Computed values

crystal; space group; system; method; remark; energy relative to the Pna21 order [meV/atom]
ordered Cd0.5Hg0.5S; Pmc21; -; Stillinger-Weber (force field); -; 0.010
BeZnTe2; Pm; Pm order with 58% unlike pairs; HSEsol; doubtful: it includes the strain energy of another functional's geometry; 10.12